Relaxed structures from a DFT study of EtOH adsorbed on fluorinated α-Al2O3(1-102), with 8.2 terminal F and 8.2 bridging F per nm²

They can include metastable forms and reference structures, such as a clean host or a free molecule. Learned potentials proposed many of the starting structures, and made any amorphous part.

A slab (Al60C2F40H6O71), relaxed in r2SCAN+rVV10 with the first 60 atoms held:
179
Lattice="10.7983 0 0 0.6738 11.2722 0 0 0 33" pbc="T T F"
F 8.85 0.266 5
F 0.411 1.904 5.001
F 4.666 2.52 5.001
F 7.024 4.159 5.001
F 0.482 4.775 5.001
F 2.84 6.413 5.001
F 7.095 7.029 5
F 9.453 8.667 5.001
F 2.911 9.284 5.001
F 5.269 10.922 5.001
F 1.98 0.335 6.452
F 6.678 0.714 6.452
F 8.594 2.59 6.452
F 2.493 2.968 6.452
F 4.409 4.844 6.452
F 9.107 5.222 6.452
F 11.023 7.099 6.452
F 4.922 7.477 6.452
F 6.838 9.353 6.452
F 0.738 9.731 6.452
Al 8.525 0.551 6.565
Al 0.829 1.789 6.566
Al 4.34 2.805 6.566
Al 7.442 4.043 6.566
Al 10.954 5.06 6.566
Al 3.258 6.297 6.566
Al 6.769 7.314 6.565
Al 9.871 8.552 6.565
Al 2.585 9.569 6.565
Al 5.686 10.806 6.566
O 10.213 0.896 7.395
O 4.372 1.134 7.395
O 6.029 3.15 7.395
O 10.986 3.389 7.395
O 1.844 5.405 7.395
O 6.801 5.643 7.395
O 8.458 7.659 7.395
O 2.617 7.898 7.395
O 4.273 9.914 7.395
O 9.231 10.152 7.395
Al 2.865 0.33 8.176
Al 6.187 1.45 8.176
Al 9.479 2.585 8.176
Al 2.002 3.704 8.176
Al 5.295 4.839 8.176
Al 8.616 5.959 8.176
Al 1.11 7.094 8.176
Al 4.431 8.213 8.176
Al 7.724 9.348 8.176
Al 11.045 10.468 8.176
O 8.004 1.367 8.489
O 1.796 1.802 8.488
O 3.819 3.622 8.489
O 8.411 4.057 8.489
O 10.433 5.876 8.489
O 4.226 6.311 8.489
O 6.248 8.13 8.489
O 10.84 8.565 8.489
O 2.063 10.385 8.489
O 6.655 10.82 8.489
O 5.908 4.403 9.849
O 7.922 6.236 9.85
O 1.722 6.663 9.848
O 3.736 8.499 9.846
O 8.344 8.924 9.85
O 5.492 1.724 9.854
O 10.091 2.156 9.853
O 1.304 3.978 9.851
O 10.357 10.746 9.854
O 4.149 11.176 9.855
Al 8.593 0.925 10.192
Al 1.11 2.053 10.191
Al 4.404 3.188 10.194
Al 7.718 4.313 10.192
Al 11.016 5.442 10.193
Al 3.536 6.556 10.197
Al 6.834 7.69 10.187
Al 10.161 8.811 10.192
Al 2.651 9.947 10.193
Al 5.966 11.065 10.188
O 7.101 0.098 10.926
O 1.234 0.35 10.929
O 2.911 2.345 10.923
O 7.844 2.603 10.921
O 9.522 4.603 10.915
O 3.657 4.844 10.908
O 5.346 6.842 10.86
O 10.269 7.105 10.893
O 1.166 9.115 10.921
O 6.097 9.368 10.903
Al 3.027 0.632 11.643
Al 6.349 1.774 11.626
Al 9.645 2.903 11.628
Al 2.166 4.028 11.631
Al 5.456 5.173 11.636
Al 8.783 6.287 11.633
Al 1.302 7.397 11.636
Al 4.596 8.51 11.61
Al 7.904 9.647 11.624
Al 11.221 10.78 11.649
O 4.85 0.54 11.979
O 9.454 0.971 11.982
O 0.658 2.792 11.976
O 5.266 3.222 11.978
O 7.273 5.056 11.977
O 1.075 5.465 11.979
O 3.103 7.287 11.964
O 7.701 7.741 11.982
O 9.719 9.561 11.979
O 3.531 9.995 11.998
O 5.208 8.046 13.219
O 8.959 3.15 13.347
O 4.764 5.405 13.328
O 9.352 5.83 13.341
O 0.529 7.622 13.275
O 7.229 9.919 13.345
O 2.372 0.918 13.366
O 6.934 1.335 13.362
O 2.734 3.584 13.35
O 1.02 10.358 13.365
Al 5.475 0.101 13.616
Al 8.764 1.253 13.647
Al 1.257 2.393 13.641
Al 4.555 3.554 13.633
Al 7.893 4.638 13.642
Al 6.912 8.02 13.644
Al 10.354 9.085 13.632
Al 0.39 5.782 13.66
Al 3.766 7.007 13.741
Al 2.889 10.12 13.71
O 10.576 1.571 14.436
O 4.734 1.847 14.422
O 6.396 3.847 14.435
O 8.82 8.333 14.438
O 2.844 8.494 14.362
O 9.595 10.831 14.423
O 0.542 4.048 14.455
O 2.166 6.074 14.48
O 7.146 6.348 14.458
O 4.7 10.624 14.51
Al 3.268 0.971 15.057
Al 6.425 2.197 15.199
Al 8.835 6.665 15.243
Al 8.205 9.909 15.162
Al 11.317 11.138 15.178
Al 9.921 3.173 15.255
Al 2.235 4.436 15.263
Al 5.727 5.449 15.258
F 6.324 0.076 15.402
F 8.253 1.988 15.384
F 2.183 2.334 15.439
F 4.068 4.202 15.377
F 8.767 4.625 15.387
F 10.648 6.478 15.377
F 4.558 6.753 15.391
Al 1.631 7.668 15.353
F 11.199 9.089 15.366
F 2.366 11.002 15.374
F 6.521 8.927 15.473
Al 5.181 10.042 16.291
F 3.83 0.458 16.646
F 10.334 0.106 16.769
F 6.045 2.284 16.792
F 10.288 3.031 16.838
F 6.186 5.222 16.817
F 8.496 7.002 16.815
F 3.962 9.067 16.782
F 8.568 9.899 16.797
F 1.94 4.596 16.86
F 1.778 7.49 16.965
H 7.224 10.008 17.644
O 6.246 10.096 17.775
H 5.488 7.476 18.229
H 7.149 7.747 18.791
C 6.098 7.962 18.99
C 5.833 9.439 19.046
H 4.778 9.678 19.148
H 6.4 9.952 19.821
H 5.837 7.522 19.954

A slab (Al60C2F40H6O71), relaxed in r2SCAN+rVV10 with the first 60 atoms held:
179
Lattice="10.7983 0 0 0.6738 11.2722 0 0 0 33" pbc="T T F"
F 8.85 0.266 5
F 0.411 1.904 5.001
F 4.666 2.52 5.001
F 7.024 4.159 5.001
F 0.482 4.775 5.001
F 2.84 6.413 5.001
F 7.095 7.029 5
F 9.453 8.667 5.001
F 2.911 9.284 5.001
F 5.269 10.922 5.001
F 1.98 0.335 6.452
F 6.678 0.714 6.452
F 8.594 2.59 6.452
F 2.493 2.968 6.452
F 4.409 4.844 6.452
F 9.107 5.222 6.452
F 11.023 7.099 6.452
F 4.922 7.477 6.452
F 6.838 9.353 6.452
F 0.738 9.731 6.452
Al 8.525 0.551 6.565
Al 0.829 1.789 6.566
Al 4.34 2.805 6.566
Al 7.442 4.043 6.566
Al 10.954 5.06 6.566
Al 3.258 6.297 6.566
Al 6.769 7.314 6.565
Al 9.871 8.552 6.565
Al 2.585 9.569 6.565
Al 5.686 10.806 6.566
O 10.213 0.896 7.395
O 4.372 1.134 7.395
O 6.029 3.15 7.395
O 10.986 3.389 7.395
O 1.844 5.405 7.395
O 6.801 5.643 7.395
O 8.458 7.659 7.395
O 2.617 7.898 7.395
O 4.273 9.914 7.395
O 9.231 10.152 7.395
Al 2.865 0.33 8.176
Al 6.187 1.45 8.176
Al 9.479 2.585 8.176
Al 2.002 3.704 8.176
Al 5.295 4.839 8.176
Al 8.616 5.959 8.176
Al 1.11 7.094 8.176
Al 4.431 8.213 8.176
Al 7.724 9.348 8.176
Al 11.045 10.468 8.176
O 8.004 1.367 8.489
O 1.796 1.802 8.488
O 3.819 3.622 8.489
O 8.411 4.057 8.489
O 10.433 5.876 8.489
O 4.226 6.311 8.489
O 6.248 8.13 8.489
O 10.84 8.565 8.489
O 2.063 10.385 8.489
O 6.655 10.82 8.489
O 5.907 4.403 9.849
O 7.921 6.235 9.849
O 1.723 6.663 9.848
O 3.736 8.499 9.847
O 8.344 8.923 9.85
O 5.491 1.724 9.854
O 10.092 2.156 9.852
O 1.305 3.978 9.852
O 10.357 10.745 9.854
O 4.149 11.175 9.856
Al 8.594 0.925 10.191
Al 1.111 2.053 10.192
Al 4.403 3.188 10.194
Al 7.717 4.313 10.191
Al 11.016 5.443 10.193
Al 3.536 6.557 10.198
Al 6.834 7.689 10.186
Al 10.161 8.811 10.192
Al 2.651 9.946 10.193
Al 5.966 11.064 10.188
O 7.101 0.096 10.924
O 1.235 0.349 10.929
O 2.911 2.345 10.923
O 7.845 2.604 10.918
O 9.522 4.603 10.914
O 3.656 4.846 10.908
O 5.346 6.842 10.862
O 10.269 7.104 10.892
O 1.166 9.115 10.922
O 6.097 9.368 10.904
Al 3.027 0.632 11.643
Al 6.349 1.776 11.623
Al 9.646 2.904 11.626
Al 2.165 4.029 11.632
Al 5.455 5.173 11.637
Al 8.784 6.284 11.632
Al 1.302 7.397 11.637
Al 4.597 8.509 11.614
Al 7.903 9.648 11.623
Al 11.221 10.779 11.648
O 4.849 0.539 11.98
O 9.455 0.971 11.98
O 0.658 2.793 11.976
O 5.264 3.223 11.978
O 7.272 5.056 11.978
O 1.075 5.466 11.981
O 3.104 7.288 11.968
O 7.703 7.74 11.98
O 9.717 9.561 11.98
O 3.532 9.994 12
O 5.211 8.046 13.225
O 6.936 1.34 13.348
O 8.96 3.151 13.346
O 4.763 5.405 13.328
O 9.35 5.83 13.338
O 0.527 7.623 13.275
O 7.225 9.914 13.348
O 2.372 0.917 13.365
O 2.733 3.585 13.351
O 1.019 10.357 13.364
Al 5.478 0.102 13.617
Al 8.763 1.254 13.642
Al 1.257 2.394 13.642
Al 4.556 3.555 13.634
Al 7.892 4.638 13.643
Al 6.919 8.014 13.638
Al 10.35 9.085 13.633
Al 0.386 5.785 13.662
Al 3.768 7.006 13.745
Al 2.886 10.12 13.71
O 10.575 1.571 14.434
O 4.733 1.848 14.424
O 6.395 3.844 14.437
O 8.811 8.334 14.443
O 2.847 8.495 14.368
O 9.595 10.831 14.419
O 0.542 4.05 14.455
O 2.164 6.077 14.485
O 7.144 6.349 14.463
O 4.703 10.626 14.52
Al 3.267 0.971 15.054
Al 6.426 2.19 15.2
Al 8.201 9.917 15.164
Al 11.314 11.139 15.176
Al 9.92 3.174 15.252
Al 2.233 4.438 15.263
Al 5.728 5.448 15.268
Al 8.828 6.667 15.258
F 6.356 0.112 15.373
F 8.254 1.992 15.382
F 2.179 2.332 15.436
F 4.066 4.201 15.378
F 8.765 4.627 15.388
F 10.639 6.477 15.377
F 4.56 6.751 15.395
Al 1.634 7.671 15.36
F 11.197 9.091 15.366
F 2.361 11 15.372
F 6.515 8.961 15.516
Al 5.157 10.028 16.304
F 3.804 0.462 16.651
F 10.331 0.11 16.767
F 6.047 2.26 16.8
F 10.282 3.028 16.837
F 6.197 5.187 16.816
F 8.482 7.012 16.822
F 3.941 9.066 16.812
F 8.581 9.911 16.797
F 1.937 4.584 16.862
F 1.757 7.484 16.972
H 7.24 10.035 17.616
O 6.266 10.184 17.74
H 5.483 0.748 18.708
C 6.002 10.972 18.965
H 4.952 10.794 19.189
H 7.964 10.641 19.78
C 6.918 10.491 20.053
H 6.752 9.436 20.271
H 6.725 11.068 20.958

A slab (Al60C2F40H6O71), relaxed in r2SCAN+rVV10 with the first 60 atoms held:
179
Lattice="10.7983 0 0 0.6738 11.2722 0 0 0 33" pbc="T T F"
F 8.85 0.266 5
F 0.411 1.904 5.001
F 4.666 2.52 5.001
F 7.024 4.159 5.001
F 0.482 4.775 5.001
F 2.84 6.413 5.001
F 7.095 7.029 5
F 9.453 8.667 5.001
F 2.911 9.284 5.001
F 5.269 10.922 5.001
F 1.98 0.335 6.452
F 6.678 0.714 6.452
F 8.594 2.59 6.452
F 2.493 2.968 6.452
F 4.409 4.844 6.452
F 9.107 5.222 6.452
F 11.023 7.099 6.452
F 4.922 7.477 6.452
F 6.838 9.353 6.452
F 0.738 9.731 6.452
Al 8.525 0.551 6.565
Al 0.829 1.789 6.566
Al 4.34 2.805 6.566
Al 7.442 4.043 6.566
Al 10.954 5.06 6.566
Al 3.258 6.297 6.566
Al 6.769 7.314 6.565
Al 9.871 8.552 6.565
Al 2.585 9.569 6.565
Al 5.686 10.806 6.566
O 10.213 0.896 7.395
O 4.372 1.134 7.395
O 6.029 3.15 7.395
O 10.986 3.389 7.395
O 1.844 5.405 7.395
O 6.801 5.643 7.395
O 8.458 7.659 7.395
O 2.617 7.898 7.395
O 4.273 9.914 7.395
O 9.231 10.152 7.395
Al 2.865 0.33 8.176
Al 6.187 1.45 8.176
Al 9.479 2.585 8.176
Al 2.002 3.704 8.176
Al 5.295 4.839 8.176
Al 8.616 5.959 8.176
Al 1.11 7.094 8.176
Al 4.431 8.213 8.176
Al 7.724 9.348 8.176
Al 11.045 10.468 8.176
O 8.004 1.367 8.489
O 1.796 1.802 8.488
O 3.819 3.622 8.489
O 8.411 4.057 8.489
O 10.433 5.876 8.489
O 4.226 6.311 8.489
O 6.248 8.13 8.489
O 10.84 8.565 8.489
O 2.063 10.385 8.489
O 6.655 10.82 8.489
O 5.907 4.403 9.849
O 7.921 6.235 9.849
O 1.723 6.663 9.848
O 3.736 8.499 9.847
O 8.344 8.924 9.85
O 5.491 1.724 9.854
O 10.092 2.156 9.852
O 1.305 3.978 9.852
O 10.357 10.745 9.854
O 4.149 11.175 9.856
Al 8.594 0.925 10.191
Al 1.111 2.053 10.192
Al 4.403 3.188 10.194
Al 7.717 4.313 10.191
Al 11.016 5.443 10.193
Al 3.536 6.557 10.198
Al 6.834 7.689 10.186
Al 10.161 8.811 10.192
Al 2.651 9.946 10.193
Al 5.966 11.064 10.188
O 7.101 0.097 10.924
O 1.235 0.349 10.929
O 2.911 2.345 10.923
O 7.845 2.604 10.918
O 9.523 4.603 10.913
O 3.657 4.846 10.907
O 5.346 6.842 10.862
O 10.27 7.105 10.892
O 1.166 9.115 10.922
O 6.097 9.368 10.904
Al 3.027 0.632 11.643
Al 6.349 1.776 11.623
Al 9.646 2.904 11.626
Al 2.166 4.03 11.632
Al 5.455 5.173 11.637
Al 8.784 6.285 11.632
Al 1.302 7.397 11.637
Al 4.597 8.509 11.614
Al 7.904 9.648 11.623
Al 11.222 10.779 11.648
O 4.849 0.539 11.98
O 9.455 0.971 11.98
O 0.658 2.793 11.976
O 5.264 3.223 11.978
O 7.272 5.056 11.977
O 1.075 5.466 11.981
O 3.104 7.288 11.968
O 7.703 7.74 11.98
O 9.718 9.561 11.98
O 3.532 9.994 12.001
O 5.212 8.047 13.225
O 6.936 1.341 13.348
O 8.96 3.152 13.346
O 4.764 5.405 13.328
O 9.35 5.83 13.338
O 0.527 7.623 13.275
O 7.225 9.915 13.349
O 2.372 0.917 13.365
O 2.734 3.585 13.351
O 1.02 10.357 13.364
Al 5.478 0.102 13.617
Al 8.763 1.255 13.642
Al 1.257 2.395 13.641
Al 4.556 3.556 13.634
Al 7.893 4.638 13.643
Al 6.92 8.014 13.638
Al 10.35 9.085 13.633
Al 0.386 5.785 13.662
Al 3.768 7.006 13.745
Al 2.886 10.12 13.711
O 10.575 1.571 14.434
O 4.733 1.849 14.424
O 6.396 3.844 14.436
O 8.811 8.334 14.442
O 2.848 8.495 14.368
O 9.596 10.831 14.418
O 0.542 4.05 14.455
O 2.164 6.077 14.485
O 7.144 6.349 14.463
O 4.703 10.627 14.521
Al 3.267 0.971 15.053
Al 6.426 2.19 15.198
Al 8.201 9.917 15.163
Al 11.315 11.139 15.175
Al 9.921 3.175 15.252
Al 2.234 4.438 15.263
Al 5.729 5.448 15.268
Al 8.829 6.668 15.258
F 6.357 0.113 15.372
F 8.254 1.992 15.382
F 2.179 2.332 15.436
F 4.066 4.201 15.378
F 8.766 4.627 15.387
F 10.64 6.477 15.377
F 4.56 6.75 15.395
Al 1.634 7.671 15.36
F 11.197 9.091 15.366
F 2.361 11 15.372
F 6.516 8.963 15.519
Al 5.159 10.031 16.307
F 3.803 0.463 16.652
F 10.331 0.111 16.767
F 6.048 2.262 16.799
F 10.282 3.029 16.837
F 6.198 5.186 16.816
F 8.483 7.012 16.823
F 3.945 9.066 16.814
F 8.584 9.91 16.796
F 1.937 4.585 16.862
F 1.758 7.484 16.972
H 7.243 10.037 17.613
O 6.271 10.194 17.74
H 5.477 0.776 18.672
C 6.023 11.004 18.955
H 4.983 10.811 19.212
H 8.014 10.733 19.722
C 6.979 10.566 20.028
H 6.843 9.514 20.274
H 6.798 11.16 20.924

A slab (Al60C2F40H6O71), relaxed in r2SCAN+rVV10 with the first 60 atoms held:
179
Lattice="10.7983 0 0 0.6738 11.2722 0 0 0 33" pbc="T T F"
F 8.85 0.266 5
F 0.411 1.904 5.001
F 4.666 2.52 5.001
F 7.024 4.159 5.001
F 0.482 4.775 5.001
F 2.84 6.413 5.001
F 7.095 7.029 5
F 9.453 8.667 5.001
F 2.911 9.284 5.001
F 5.269 10.922 5.001
F 1.98 0.335 6.452
F 6.678 0.714 6.452
F 8.594 2.59 6.452
F 2.493 2.968 6.452
F 4.409 4.844 6.452
F 9.107 5.222 6.452
F 11.023 7.099 6.452
F 4.922 7.477 6.452
F 6.838 9.353 6.452
F 0.738 9.731 6.452
Al 8.525 0.551 6.565
Al 0.829 1.789 6.566
Al 4.34 2.805 6.566
Al 7.442 4.043 6.566
Al 10.954 5.06 6.566
Al 3.258 6.297 6.566
Al 6.769 7.314 6.565
Al 9.871 8.552 6.565
Al 2.585 9.569 6.565
Al 5.686 10.806 6.566
O 10.213 0.896 7.395
O 4.372 1.134 7.395
O 6.029 3.15 7.395
O 10.986 3.389 7.395
O 1.844 5.405 7.395
O 6.801 5.643 7.395
O 8.458 7.659 7.395
O 2.617 7.898 7.395
O 4.273 9.914 7.395
O 9.231 10.152 7.395
Al 2.865 0.33 8.176
Al 6.187 1.45 8.176
Al 9.479 2.585 8.176
Al 2.002 3.704 8.176
Al 5.295 4.839 8.176
Al 8.616 5.959 8.176
Al 1.11 7.094 8.176
Al 4.431 8.213 8.176
Al 7.724 9.348 8.176
Al 11.045 10.468 8.176
O 8.004 1.367 8.489
O 1.796 1.802 8.488
O 3.819 3.622 8.489
O 8.411 4.057 8.489
O 10.433 5.876 8.489
O 4.226 6.311 8.489
O 6.248 8.13 8.489
O 10.84 8.565 8.489
O 2.063 10.385 8.489
O 6.655 10.82 8.489
O 5.907 4.403 9.849
O 7.921 6.235 9.849
O 1.723 6.663 9.848
O 3.736 8.499 9.847
O 8.344 8.923 9.85
O 5.491 1.724 9.854
O 10.092 2.156 9.852
O 1.305 3.978 9.851
O 10.357 10.745 9.854
O 4.149 11.175 9.856
Al 8.594 0.925 10.191
Al 1.111 2.053 10.192
Al 4.403 3.188 10.194
Al 7.717 4.313 10.191
Al 11.016 5.443 10.193
Al 3.536 6.557 10.197
Al 6.834 7.689 10.186
Al 10.161 8.811 10.192
Al 2.651 9.946 10.193
Al 5.966 11.064 10.188
O 7.101 0.096 10.924
O 1.235 0.349 10.929
O 2.911 2.345 10.923
O 7.845 2.604 10.918
O 9.522 4.603 10.913
O 3.656 4.845 10.907
O 5.346 6.842 10.862
O 10.269 7.104 10.892
O 1.166 9.115 10.922
O 6.097 9.368 10.904
Al 3.027 0.632 11.643
Al 6.349 1.776 11.622
Al 9.645 2.904 11.626
Al 2.166 4.029 11.632
Al 5.455 5.173 11.636
Al 8.784 6.284 11.632
Al 1.302 7.397 11.637
Al 4.597 8.509 11.614
Al 7.903 9.648 11.623
Al 11.222 10.779 11.649
O 4.849 0.539 11.979
O 9.455 0.971 11.98
O 0.658 2.793 11.975
O 5.264 3.223 11.977
O 7.272 5.056 11.977
O 1.075 5.466 11.98
O 3.104 7.288 11.967
O 7.703 7.74 11.98
O 9.717 9.561 11.98
O 3.532 9.994 12
O 5.212 8.046 13.225
O 6.936 1.34 13.348
O 8.96 3.151 13.346
O 4.763 5.405 13.327
O 9.349 5.83 13.338
O 0.526 7.622 13.275
O 7.225 9.914 13.349
O 2.372 0.918 13.364
O 2.733 3.585 13.35
O 1.02 10.357 13.364
Al 5.478 0.102 13.617
Al 8.762 1.254 13.642
Al 1.257 2.395 13.641
Al 4.556 3.555 13.633
Al 7.892 4.638 13.643
Al 6.92 8.013 13.637
Al 10.35 9.084 13.633
Al 0.386 5.785 13.662
Al 3.768 7.006 13.745
Al 2.887 10.12 13.71
O 10.575 1.571 14.434
O 4.733 1.849 14.422
O 6.396 3.844 14.436
O 8.81 8.334 14.443
O 2.846 8.494 14.365
O 9.595 10.831 14.42
O 0.542 4.049 14.455
O 2.164 6.077 14.485
O 7.144 6.349 14.463
O 4.704 10.627 14.52
Al 3.268 0.971 15.051
Al 6.425 2.19 15.199
Al 8.201 9.917 15.164
Al 11.315 11.139 15.174
Al 9.92 3.174 15.252
Al 2.233 4.438 15.263
Al 5.729 5.447 15.268
Al 8.828 6.667 15.258
F 6.356 0.114 15.373
F 8.253 1.992 15.382
F 2.18 2.331 15.436
F 4.066 4.201 15.377
F 8.765 4.626 15.387
F 10.64 6.476 15.377
F 4.559 6.749 15.394
Al 1.634 7.67 15.359
F 11.197 9.089 15.365
F 2.363 11 15.371
F 6.516 8.965 15.52
Al 5.16 10.031 16.31
F 3.806 0.464 16.651
F 10.337 0.108 16.767
F 6.042 2.263 16.799
F 10.284 3.027 16.836
F 6.197 5.188 16.817
F 8.483 7.012 16.822
F 3.941 9.059 16.794
F 8.577 9.911 16.799
F 1.938 4.584 16.861
F 1.758 7.485 16.972
H 7.241 10.035 17.606
O 6.27 10.186 17.749
H 5.349 0.75 18.693
H 3.881 10.716 18.985
C 6.028 10.973 18.984
C 4.745 10.522 19.621
H 6.892 10.771 19.614
H 4.774 9.458 19.855
H 4.606 11.081 20.548

A slab (Al60F40O70), relaxed in r2SCAN+rVV10 with the first 60 atoms held:
170
Lattice="10.7983 0 0 0.6738 11.2722 0 0 0 29" pbc="T T F"
F 8.85 0.266 5
F 0.411 1.904 5.001
F 4.666 2.52 5.001
F 7.024 4.159 5.001
F 0.482 4.775 5.001
F 2.84 6.413 5.001
F 7.095 7.029 5
F 9.453 8.667 5.001
F 2.911 9.284 5.001
F 5.269 10.922 5.001
F 1.98 0.335 6.452
F 6.678 0.714 6.452
F 8.594 2.59 6.452
F 2.493 2.968 6.452
F 4.409 4.844 6.452
F 9.107 5.222 6.452
F 11.023 7.099 6.452
F 4.922 7.477 6.452
F 6.838 9.353 6.452
F 0.738 9.731 6.452
Al 8.525 0.551 6.565
Al 0.829 1.789 6.566
Al 4.34 2.805 6.566
Al 7.442 4.043 6.566
Al 10.954 5.06 6.566
Al 3.258 6.297 6.566
Al 6.769 7.314 6.565
Al 9.871 8.552 6.565
Al 2.585 9.569 6.565
Al 5.686 10.806 6.566
O 10.213 0.896 7.395
O 4.372 1.134 7.395
O 6.029 3.15 7.395
O 10.986 3.389 7.395
O 1.844 5.405 7.395
O 6.801 5.643 7.395
O 8.458 7.659 7.395
O 2.617 7.898 7.395
O 4.273 9.914 7.395
O 9.231 10.152 7.395
Al 2.865 0.33 8.176
Al 6.187 1.45 8.176
Al 9.479 2.585 8.176
Al 2.002 3.704 8.176
Al 5.295 4.839 8.176
Al 8.616 5.959 8.176
Al 1.11 7.094 8.176
Al 4.431 8.213 8.176
Al 7.724 9.348 8.176
Al 11.045 10.468 8.176
O 8.004 1.367 8.489
O 1.796 1.802 8.488
O 3.819 3.622 8.489
O 8.411 4.057 8.489
O 10.433 5.876 8.489
O 4.226 6.311 8.489
O 6.248 8.13 8.489
O 10.84 8.565 8.489
O 2.063 10.385 8.489
O 6.655 10.82 8.489
O 5.907 4.405 9.849
O 7.923 6.234 9.848
O 3.736 8.495 9.847
O 8.344 8.923 9.848
O 5.491 1.726 9.852
O 10.092 2.156 9.852
O 1.306 3.98 9.852
O 1.723 6.665 9.851
O 10.355 10.745 9.855
O 4.149 11.177 9.853
Al 8.593 0.927 10.191
Al 1.11 2.055 10.192
Al 4.402 3.19 10.194
Al 7.716 4.312 10.19
Al 11.02 5.444 10.194
Al 3.536 6.559 10.198
Al 6.835 7.688 10.184
Al 10.159 8.81 10.193
Al 2.651 9.944 10.192
Al 5.965 11.065 10.187
O 7.1 0.096 10.92
O 1.233 0.35 10.927
O 2.911 2.347 10.922
O 7.846 2.604 10.915
O 9.525 4.603 10.911
O 3.655 4.849 10.909
O 5.346 6.844 10.867
O 10.273 7.106 10.9
O 1.162 9.115 10.924
O 6.096 9.366 10.902
Al 3.028 0.636 11.637
Al 6.35 1.778 11.618
Al 9.645 2.903 11.629
Al 2.166 4.03 11.638
Al 5.455 5.171 11.64
Al 8.788 6.276 11.629
Al 1.299 7.401 11.647
Al 4.602 8.508 11.621
Al 7.899 9.652 11.625
Al 11.215 10.781 11.644
O 4.849 0.538 11.973
O 9.453 0.971 11.981
O 0.659 2.795 11.977
O 5.262 3.222 11.976
O 7.274 5.054 11.978
O 1.075 5.472 11.984
O 3.104 7.299 11.98
O 7.712 7.735 11.969
O 9.711 9.561 11.983
O 3.522 9.99 11.981
O 5.226 8.044 13.238
O 6.939 1.335 13.334
O 8.96 3.15 13.344
O 4.762 5.402 13.327
O 9.354 5.83 13.333
O 0.536 7.641 13.305
O 7.209 9.898 13.348
O 2.362 0.912 13.36
O 2.736 3.578 13.356
O 1.01 10.36 13.361
Al 5.501 0.104 13.605
Al 8.759 1.254 13.647
Al 1.256 2.393 13.646
Al 4.562 3.549 13.639
Al 7.894 4.634 13.647
Al 6.953 8.003 13.615
Al 10.318 9.103 13.648
Al 0.379 5.777 13.664
Al 2.847 10.132 13.666
Al 3.776 7 13.75
O 10.575 1.569 14.438
O 4.729 1.825 14.418
O 6.391 3.833 14.432
O 2.884 8.526 14.407
O 4.664 10.592 14.43
O 9.588 10.83 14.43
O 0.547 4.046 14.458
O 2.168 6.082 14.465
O 7.146 6.346 14.463
O 8.781 8.34 14.47
Al 3.274 0.955 15.057
Al 6.419 2.182 15.225
Al 11.304 11.143 15.201
Al 9.925 3.171 15.27
Al 2.24 4.449 15.264
Al 5.735 5.439 15.281
Al 8.819 6.667 15.291
Al 1.597 7.675 15.311
Al 8.212 9.932 15.272
F 6.339 0.121 15.364
F 8.247 1.992 15.384
F 4.069 4.201 15.377
F 8.77 4.626 15.384
F 10.643 6.484 15.379
F 4.567 6.751 15.397
F 11.184 9.113 15.366
F 2.384 10.993 15.378
F 2.2 2.307 15.456
F 6.48 9.017 15.621
Al 4.985 9.866 16.072
F 3.916 0.274 16.608
F 10.374 0.143 16.788
F 5.98 2.299 16.795
F 10.299 3.035 16.846
F 6.227 5.182 16.815
F 8.479 6.997 16.849
F 1.926 4.609 16.852
F 1.821 7.538 16.914
F 8.587 9.95 16.861
F 4.198 8.921 17.112
